First-principles data

The reaction N-H* + Ru(EtCp)2 → N-Ru(EtCp)* + EtCpH (Ru(EtCp)2 = bis(ethylcyclopentadienyl)ruthenium) at a full inhibitor layer of CF3COOH (bound by CF3COOH + NH2* → C2O2F3* + NH3; 3.4 per nm²), less one molecule per cell, on non-crystalline Si₃N₄ with 4.3 surface NH₂ and 4.3 surface NH per square nanometer (1.16 nm² supercell, gas pressure 10 Pa) was studied in transition-state theory on HSE06-D3(BJ)//r2SCAN+rVV10 (remark: not checked against measurements; its edge-sharing tetrahedra may be unusually reactive; one patch of a glass that a learned potential made; the slab has a lower form; with estimated vibrations), where its log10 of the site-normalized net reaction rate in s⁻¹ at 150 °C, with competing channels neglected equals -30.4, its log10 of the site-normalized net reaction rate in s⁻¹ at 250 °C, with competing channels neglected equals -24.9 and its log10 of the site-normalized net reaction rate in s⁻¹ at 350 °C, with competing channels neglected equals -21.1. The reaction WF6 → WF5* + F* (opening one of the surface's Si-O bonds) on methyl-functionalized amorphous SiO₂ (model of SiOCH) with 2.8 Si-CH₃/nm² and 1.4 OH/nm² (1.45 nm² supercell, gas pressure 10 Pa) was studied in transition-state theory on optB88-vdW//r2SCAN+rVV10 (remark: r2SCAN+rVV10 missed its lab check on sticking probabilities; one patch of a glass that a learned potential made; the product can fall back, so it assumes a further step that takes 1 s; the slab may have a lower form; with estimated vibrations), where its log10 of the site-normalized net reaction rate in s⁻¹ at 150 °C, with competing channels neglected equals -14.7, its log10 of the site-normalized net reaction rate in s⁻¹ at 250 °C, with competing channels neglected equals -14.5, its log10 of the site-normalized net reaction rate in s⁻¹ at 350 °C, with competing channels neglected equals -14.4 and its log10 of the site-normalized net reaction rate in s⁻¹ at 450 °C, with competing channels neglected equals -14.3.